First-principles data

Compound; Symmetry; Case; Functional; Remark; Result
Cd6P3As; R-3m; -; PBEsol; -; atomic volume 23.6 Å³ per atom
PtSnTe₄; P3̄m1; -; r2SCAN+rVV10; doubtful: it includes the strain energy of another functional's geometry; E_form -0.29 eV/atom
Mg3CdGe2Si2N8; P1; on the lattice of Mg3ZnGe2Si2N8; r2SCAN; -; "avg. NN distance r_NN 1.840 Å; average Cd-site bond length (4 nearest neighbors) 2.196 Å"
RuTiSr₂O₆; I4/m; +1.2% (001) biaxial strain; SevenNet-0 (machine-learned potential); -; "energy difference ΔE with respect to the unstrained lattice 2.514 meV per atom; average in-plane normal stress (+ tensile, − compressive) 2.672 GPa"